First-principles data

non-crystalline InGaZnO$_{4}$ formed by cooling at 270 kelvin per picosecond, O atom (bonded to 1 In and 2 Ga; 2.74 Å from the defect) at interstitial H (charge -1; as H on metal; nearest metals Ga at 1.7 Å, Ga at 1.8 Å, Ga at 2.5 Å, In at 2.8 Å and Ga at 3.2 Å); LAK on r²SCAN geometries (remark: such values missed their lab check; a learned potential made the glass; usually not the lowest form at this charge; includes a lasting rearrangement of the glass); ¹⁷O quadrupolar coupling constant C_Q: 4.91 MHz